r2SCAN+rVV10 predicts that a free-standing (110) film of 8 cation layers cut from rutile (P42/mnm) GeO2 (bare) (remark: not checked against measurements; the k-mesh can miss a band edge) has an ionisation energy (mean of both faces) of 8.20 eV, an electron affinity (mean of both faces) of 6.04 eV and a computed band gap (counting any surface states) of 2.16 eV.